Computed values

PET-OMat-S (machine-learned potential) run on Pb₃Sn₃S₂Se₄ in P3̄m1, No. 164 finished: energy of formation = -0.50 eV/atom